[r2SCAN] LiCa3RuO6 (R-3c): electron density of states mass = 8.0 m_e, effective density of conduction states at 300 K = 5.7e+20 per cm³, distance to the next conduction band of its spin = 0.00 eV, hole mass = 5.6 m_e, hole density of states mass = 13 m_e, effective density of valence states at 300 K = 1.1e+21 per cm³
[r2SCAN] Rh3Ge2 (Cmcm): interband ε2 (3 eV) = 15, interband ε2 (5 eV) = 8.7
[r²SCAN shifted to the HSE06 gap] elpasolite Rb2NaYF6 (Fm-3m): onset of direct absorption at 10 per μm = 9.89 eV, direct absorption at 589 nm = 0.00 per μm, efficiency of an ideal solar cell 0.5 μm thick by direct absorption = 0.0 %
[r2SCAN] ordered LaGa0.5Al1.5 (Pmm2): wavelength (dip in reflectance) = 580 nm, reflectance (dip in reflectance) = 46 %